Simulation summary

rev-vdW-DF2 gives Al(CH3CH(CH2)CH3)Cl/RhAl(110) (Al/Rh termination) (remark: this method missed its lab check) a formation energy (against Al(s), CH4(g), HCl(g) and H2(g)) of -0.39 eV. r²SCAN+rVV10 predicts that H2O adsorbed on a full inhibitor layer of butylphosphonic acid (bound by BuPO3H2 + OH* → PC4H10O3* + H2O; 3.4 per nm²) on amorphous TiO2 surface bearing 4.1 OH groups per nm² (1.46 nm² surface unit cell) (remark: this method missed its lab check on layers' densities and losses; one patch of a glass that a learned potential made) has a molecular adsorption energy (negative if bound) of -0.68 eV. r²SCAN+rVV10 gives C (space group P63/mmc) (graphitic structure, in tension along [2-1-10], other stresses relaxed) a transverse strain (perpendicular to the load and to [0001], at 1% tensile strain) of -0.2 %, a transverse strain (perpendicular to the load and to [0001], at 2.5% tensile strain) of -0.4 %, a transverse strain (perpendicular to the load and to [0001], at 5% tensile strain) of -0.8 %, a transverse strain (perpendicular to the load and to [0001], at 7.5% tensile strain) of -1.1 %, a transverse strain (perpendicular to the load and to [0001], at 10% tensile strain) of -1.5 % and a transverse strain (perpendicular to the load and to [0001], at 12.5% tensile strain) of -1.7 %. r2SCAN gives an O atom (bonded to 3 In; 2.71 Å from the defect) at interstitial H (charge -1; as a hydroxyl; nearest metals In at 2.5 Å, Zn at 2.7 Å, In at 2.7 Å, In at 2.8 Å and In at 3.1 Å) in amorphous InGaZnO_x (In/Ga/Zn molar ratio 3/1/1) (remark: not checked against measurements; a learned potential made the glass; it may ionize in a larger cell; metals trap two of the electrons, and in HSE06 such forms are almost never as stable as charge +1; includes a lasting rearrangement of the glass; without the cell's charged background, about 0.2 eV higher per unit of positive charge; with the core hole its sign may differ) an initial-state O 1s binding-energy shift (relative to its element's mean in the defect-free film) of -0.32 eV and an initial-state O 1s binding-energy shift (relative to the same atom without the defect) of -0.05 eV. rev-vdW-DF2//r²SCAN+rVV10 predicts that RuO4 adsorbed on a full inhibitor layer of ethanol (bound by EtOH → C2H5O* + ½ H2; 4.7 per nm²), less one molecule per cell, on bare copper(111) (1.48 nm² surface unit cell) (remark: not checked against measurements; the inhibitors move aside, over an unknown barrier) has a molecular adsorption energy (negative if bound) of -2.79 eV. transition-state theory on HSE06-D3(BJ)//r²SCAN+rVV10 gives the reaction O-H* + Ru(cymene)(chd) → O-Ru(chd)(cymene·H)* (Ru(cymene)(chd) = (1,3-cyclohexadiene)(p-cymene)ruthenium) at a full inhibitor layer of bis(dimethylamino)dimethylsilane (bound by SiMe2(NMe2)2 + H* → SiC4H12N* + C2H7N; 2.1 per nm²), less one molecule per cell, on amorphous SiO2 surface bearing 4.1 OH groups per nm² (supercell area 1.45 nm², p_gas = 10 Pa) (remark: not checked against measurements; one patch of a glass that a learned potential made; the product can fall back, so it assumes a further step that takes 1 s; the reference layer relaxed to a lower form; the slab has a lower form; with estimated vibrations) a log10 of the net rate per site in s⁻¹, ignoring competing reactions (150 °C) of -22.0, a log10 of the net rate per site in s⁻¹, ignoring competing reactions (250 °C) of -20.9 and a log10 of the net rate per site in s⁻¹, ignoring competing reactions (350 °C) of -20.2. CCSD(T)//ωB97X-D3(BJ) predicts that the polar dissociation of an isolated TaOCl2 molecule to TaOCl⁺ and Cl⁻ by electron impact (remark: not checked against measurements) has a thermochemical threshold energy at 0 K of 9.61 eV. r²SCAN+rVV10 predicts that a C atom (in C9H24HfN3; bonded to 3 H and N; one of 3 alike) of the adsorbed product of the step O-H* + Hf(NEtMe)4 → O-Hf(NEtMe)3* + HNEtMe on monoclinic HfO2(-111) hydroxylated to 2.3 bridged and 2.3 terminal OH groups/nm² (surface coverage 0.76 nm⁻²) (remark: the product may have lower forms) has a shortest bond length C-H of 1.09 Å, a longest bond length C-H of 1.10 Å, a bond length C-N of 1.45 Å and a height above the adsorbate-free surface's top heavy atom of 4.1 Å. PBEsol ΔSCF on HSE06 geometries gives an O atom (bonded to 1 Al at 1.82 Å and 2 In at 2.11 to 2.17 Å; 0.8 Å into the amorphous Al2O3 from the interface) in a stack of Al2O3 film on the In-terminated InP(001) substrate (remark: atoms' shifts narrowly missed their lab check; one small model of the interface) a core-level O 1s binding-energy shift (relative to the mean line inside the amorphous Al2O3) of -0.47 eV, an initial-state part of the O 1s shift (relative to the mean line inside the amorphous Al2O3) of 0.84 eV and a final-state (screening) part of the O 1s shift (relative to the mean line inside the amorphous Al2O3) of -1.31 eV. harmonic transition-state theory on RPBE//rev-vdW-DF2 gives scission of surface-bound CH3C(CH)O into surface-bound CH3CO and CH on Ir(111) a log10 of the forward rate constant in s⁻¹ (200 °C) of 5.1, a log10 of the forward rate constant in s⁻¹ (300 °C) of 6.4, a log10 of the forward rate constant in s⁻¹ (400 °C) of 7.3 and a log10 of the backward rate constant in s⁻¹ (300 °C, per site at unit coverages) of 1.8. PBEsol gives Th at the Ir/TiN coincidence phase boundary with (111) planes facing each other and N-terminated TiN (area per solute 1.02 nm², supercell with 16:13 surface cells, rotation angle 13.9°, in-plane strains in TiN of 0.8% and 0.8%) (remark: the same calculation in r2SCAN missed its lab check; an idealized interface, with no sites tried inside the TiN) a Rice-Wang change in the work of separation per solute atom (negative if embrittling) (solute on the TiN fracture surface) of -0.68 eV. rev-vdW-DF2 on r²SCAN+rVV10 geometries gives the reaction Si-C + HCl → Si-Cl + H-C of one molecule with one Si-C bond in OSG (SiCOH) with a Si-CH2-Si to Si-O-Si ratio of 1:3 (Si32C16O48H32 cell) (attack on Si bonded to 2 O and 2 C, cleaving one 1.87 Å bond to C that carries 2 H and 2 Si, at 109°, 110° and 111° to that bond, site chosen for low TS energy) (remark: not checked against measurements; the glass is a bond-switching model) an energy of the molecule beside the bond before it reacts (relative to the free gas and the empty glass) of -0.49 eV. r2SCAN predicts that Ce-doped polar orthorhombic ZrO2 (Pca2₁) with Ce on 6.25% of cation sites ((111) film, equibiaxial strain +1%, one SQS realization, cell contents Zr30Ce2O64) (remark: not checked against measurements) has a calculated band gap (counting any defect levels) of 2.29 eV. r2SCAN gives Cr on Sr's site in cubic SrTiO3 (space group Pm-3m) a distance from the Cr atom to its nearest neighbour, O (charge +4) of 1.54 Å, a displacement of the Cr atom from the lattice site (charge +4) of 1.19 Å, a distance from the Cr atom to its nearest neighbour, O (charge +3) of 1.54 Å, a displacement of the Cr atom from the lattice site (charge +3) of 1.15 Å, a distance from the Cr atom to its nearest neighbour, O (charge +1) of 1.89 Å and a displacement of the Cr atom from the lattice site (charge +1) of 1.05 Å. harmonic transition-state theory on r²SCAN+rVV10//rev-vdW-DF2 gives CH2N(a) → CH2(a) + N(a) on the Ru(10-15) facet (remark: the same calculation in rev-vdW-DF2 missed its lab check on barriers) a log10 of the forward rate constant in s⁻¹ (200 °C) of 4.1, a log10 of the forward rate constant in s⁻¹ (300 °C) of 5.7, a log10 of the forward rate constant in s⁻¹ (400 °C) of 6.9 and a log10 of the backward rate constant in s⁻¹ (300 °C, per site at unit coverages) of 1.3. harmonic transition-state theory on optB88-vdW//rev-vdW-DF2 predicts that the surface reaction SiBr* + H* → HBr* + Si* on the Si-terminated tetragonal WSi2(112) surface (remark: the same calculation in rev-vdW-DF2 missed its lab check on barriers) has a log10 of the forward rate constant in s⁻¹ (200 °C, per site at unit coverages) of -1.6, a log10 of the forward rate constant in s⁻¹ (300 °C, per site at unit coverages) of 1.0, a log10 of the forward rate constant in s⁻¹ (400 °C, per site at unit coverages) of 2.9 and a log10 of the backward rate constant in s⁻¹ (300 °C, per site at unit coverages) of 11.7. ωB97M-V//ωB97X-D3(BJ) gives the dissociation of Mo(CO)5(OH2)⁺ into Mo(CO)5 and H2O⁺ in the gas phase (remark: not checked against measurements; far from the other functionals) a dissociation energy at 0 K of 6.08 eV. r2SCAN predicts that Zn/Ge co-substituted wurtzite GaN with cation-site fractions of 4.17% Zn and 4.17% Ge (stress-free, Ga44Zn2Ge2N48 SQS supercell, one configuration) (remark: not checked against measurements) has a longitudinal sound speed along c at open circuit of 8.10 km/s. r2SCAN gives an extra Zn atom in methyl-doped organosilicate glass (SiCOH) at one CH3 to three Si (in the +2 charge state, mean over the most stable site of each cell) (remark: the glass is a bond-switching model) a Bader charge of Zn of 1.41 e and a net spin moment of 0 μB. RPBE//rev-vdW-DF2 gives OH_ads → H_ads + O_ads on the (0001) surface of cobalt (remark: not checked against measurements) a reaction energy (each species adsorbed separately) of -0.24 eV. RPBE ΔSCF on r²SCAN+rVV10 geometries gives a surface Mo atom (bonded to O and 10 Mo, and to C of the adsorbate; 1.0 Å below the adsorbate-free surface's top heavy atom) beside intact adsorbed MgCp2 on O(2×1)/Mo(110) with threefold-hollow adsorption at θ_O = 0.5 (surface coverage 0.89 nm⁻²) (remark: its lab check passed, but had no case like this; partly dissociated, with a bond stretched by over 18%) a core-level Mo 3d5/2 binding energy (from the Fermi level, calibrated to one measured line) of 228.09 eV and a core-level Mo 3d5/2 binding-energy shift (relative to the substrate's own line) of 0.20 eV. harmonic transition-state theory on RPBE//rev-vdW-DF2 predicts that the reaction AlH3(N(CH3)3)* → AlH3* + N(CH3)3* on Al/Sc-terminated Al3Sc(111) precovered with 10.3 Sc per nm² (1.16 nm² surface supercell) (remark: it may split as it lands; may be too fast, as any rise to the separated fragments isn't counted; further bonds break past the saddle) has a log10 of the forward rate constant in s⁻¹ (200 °C) of 9.0, a log10 of the forward rate constant in s⁻¹ (300 °C) of 9.9 and a log10 of the forward rate constant in s⁻¹ (400 °C) of 10.5. rev-vdW-DF2 gives TaCl2 adsorbed on Si-terminated TaSi2(10-12) a net Bader charge on the adsorbate of 0.14 e, a work function change on adsorption (one adsorbate per 1.53 nm²) of 0.15 eV and a highest harmonic wavenumber of the adsorbate of 355 cm-1. r²SCAN+rVV10 predicts that one He atom on free-standing graphene with a six-atom hole (one ring) whose 6 rim atoms are replaced by O has a zero-point correction to the energy relative to the free gas (at the transition state for passing through) of 0.016 eV.